Task: estimate the ωB97X-D3(BJ) result for the product complex of the gas-phase ligand exchange Ni(acac)2 + Al(CH3)2Cl → Ni(acac)Cl + Al(acac)(CH3)2 (triplet; acac: acetylacetonate).
Answer: Ni–O distance (bond broken in the reaction) 1.99 angstrom, Mayer bond order of the reaction's scissile Ni–O bond 0.72, Al–Cl distance (bond broken in the reaction) 3.80 angstrom, Mayer bond order of the reaction's scissile Al–Cl bond 0.07, Ni–Cl distance (bond formed in the reaction) 2.24 angstrom and MBO of the Ni–Cl bond that forms in the reaction 0.74

Q: What does r²SCAN give for an aluminum–hydrogen defect pair (Al_Si–H_i) in α-quartz SiO2 (P3221) (in its lowest form at each charge) (remark: not checked against measurements)?
A: The minimum principal component of the elastic dipole tensor for q = 0 (positive = expansive) is 1.0 eV, the middle principal value of the elastic dipole tensor P_ij at q = 0 (positive = expands the crystal) is 2.1 eV and the largest principal value of the elastic dipole tensor in charge state 0 (positive for lattice expansion) is 4.4 eV.

Task: estimate the RPBE//rev-vdW-DF2 result for the reaction CH3OH* → CH3* + OH* on Ru(0001) precovered with 1.3 cod per nm² (1.59 nm² cell, cod: 1,5-cyclooctadiene) (remark: not checked against measurements).
Answer: reaction energy at infinite separation of the adsorbed species -0.37 eV

Task: estimate the HSE06 result for an O atom (bonded to 3 Si at 1.79 to 1.84 Å; 0.3 Å from the defect's centre; 1.0 Å into the 4H-SiC from the interface) at a C vacancy (charge +2; 0.8 Å into the 4H-SiC from the interface) in a stack of SiO2 on (11-20) 4H-SiC (remark: one small model of the interface; atoms move off their sites).
Answer: IAO-derived net atomic charge q(O) in the ground state -0.80 e